Simulation summary

* BeV2O4 (P21/c): r2SCAN+U cell volume per atom 9 Å³ per atom
* hexagonal Ni3Se2S (P6_3/mmc): r²SCAN cell volume per atom 15 Å³ per atom